Calculated properties

At the r2SCAN+rVV10 level, the etch step (*O)3SiF + HF(g) → (*O)2SiF2 + *OH (HF breaking the Si-O back bond) on amorphous SiO₂ with a free OH density of 1.4 nm⁻² (site: Si, initial bonds: F 1.58 Å, O 1.62 Å, O 1.64 Å, O 1.66 Å, bond broken: 1.66 Å, cell area: 1.45 nm²) (remark: this method missed its lab check on barriers; one patch of a glass that a learned potential made; one site of one small amorphous model; the surface is metastable, as it has a lower form) shows a forward barrier from the adsorbed state of 0.76 eV, an E(TS) − E(separated reactants) of 0.28 eV and a reverse barrier of 2.24 eV.

According to rev-vdW-DF2//r2SCAN+rVV10, the reaction PH2* + H* → PH* + H2(g) (elimination from an adsorbed fragment; the group's H leaves with the other site's H, and its P atom bonds to that site) at two neighbouring atoms of a step's edge (Si-PH2 and Si-H) on stepped Si(001)-(2×1) with nonrebonded SB steps, H-terminated except at the reaction site (slab model with a 4.73 nm² lateral cell) (remark: not checked against measurements) has an activation energy of 2.16 eV and an energy barrier of the reverse surface reaction, from adsorbed products of 1.19 eV.